[PET-OMat-S (machine-learned potential)] Mo4 Pt4 Ru4 Ta1 W3 (Immm), -4.5% biaxial strain in the (001) plane: strain energy = 100.1 meV atom⁻¹, mean in-plane stress σ_∥ (positive = tensile) = -25.10 GPa
[HSE06] MoRuIrO6 (P-3m1), P-3m1 order with 0% unlike pairs: computed band gap E_g = 0.00 eV
[r2SCAN] Co3CuAl3 (R3m): DOS within ~0.2 eV of E_F = 0.498 states/eV per atom, spin polarisation near the Fermi level = -41.02 %, max. atomic spin moment m_s = 2.040 μB
[vdW-DF2] Mo1 Ni1 Si7 W3 (Pmm2): DOS within ~0.4 eV of E_F = 0.504 states/eV per atom